Simulation summary

According to r²SCAN+rVV10, BaAg2SnSe2S2 (C2) has a 44 component of the elastic stiffness tensor in Voigt notation of 17.5 GPa, a 55 component of the elastic stiffness tensor in Voigt notation of 11.9 GPa, a 66 component of the elastic stiffness tensor in Voigt notation of 18.9 GPa, a 15 component of the elastic stiffness tensor in Voigt notation of 1.9 GPa, a 25 component of the elastic stiffness tensor in Voigt notation of -5.6 GPa and a 35 component of the elastic stiffness tensor in Voigt notation of -2.1 GPa.
According to r2SCAN meta-GGA, MnCu4Ga (Cmmm) has a 44 component of the elastic stiffness tensor in Voigt notation of 96.3 GPa, a 55 component of the elastic stiffness tensor in Voigt notation of -0.5 GPa and a 66 component of the elastic stiffness tensor in Voigt notation of 97.4 GPa.
According to r2SCAN meta-GGA, Sr2MgAu (Amm2) has a 44 component of the elastic stiffness tensor in Voigt notation of 13.0 GPa, a 55 component of the elastic stiffness tensor in Voigt notation of 12.0 GPa and a 66 component of the elastic stiffness tensor in Voigt notation of 14.0 GPa.
At the r2SCAN meta-GGA level, BaRh2Sn2 (I4/mmm) shows a 11 component of the elastic stiffness tensor in Voigt notation of 123 GPa, a 12 component of the elastic stiffness tensor in Voigt notation of 57.0 GPa, a 13 component of the elastic stiffness tensor in Voigt notation of 50.7 GPa, a 33 component of the elastic stiffness tensor in Voigt notation of 68.2 GPa, a 44 component of the elastic stiffness tensor in Voigt notation of 42.0 GPa and a 66 component of the elastic stiffness tensor in Voigt notation of 46.7 GPa.
According to r2SCAN meta-GGA, YMg4Ag (P-62m) has a 11 component of the elastic stiffness tensor in Voigt notation of 60.7 GPa, a 12 component of the elastic stiffness tensor in Voigt notation of 36.9 GPa, a 13 component of the elastic stiffness tensor in Voigt notation of 48.0 GPa, a 33 component of the elastic stiffness tensor in Voigt notation of 65.6 GPa and a 44 component of the elastic stiffness tensor in Voigt notation of 40.9 GPa.
According to r2SCAN meta-GGA, GdLu7O12 (I212121) has a 44 component of the elastic stiffness tensor in Voigt notation of 79.1 GPa, a 55 component of the elastic stiffness tensor in Voigt notation of 80.6 GPa and a 66 component of the elastic stiffness tensor in Voigt notation of 81.1 GPa.
At the r²SCAN+rVV10 level, seleninyl difluoride (Pca21) shows a 11 component of the elastic stiffness tensor in Voigt notation of 24.2 GPa, a 12 component of the elastic stiffness tensor in Voigt notation of 7.6 GPa, a 13 component of the elastic stiffness tensor in Voigt notation of 14.3 GPa, a 22 component of the elastic stiffness tensor in Voigt notation of 28.8 GPa, a 23 component of the elastic stiffness tensor in Voigt notation of 8.5 GPa and a 33 component of the elastic stiffness tensor in Voigt notation of 27.0 GPa.
According to r2SCAN meta-GGA, Rb2O2 (Immm) has a 44 component of the elastic stiffness tensor in Voigt notation of 9.8 GPa, a 55 component of the elastic stiffness tensor in Voigt notation of 6.5 GPa and a 66 component of the elastic stiffness tensor in Voigt notation of 10.3 GPa.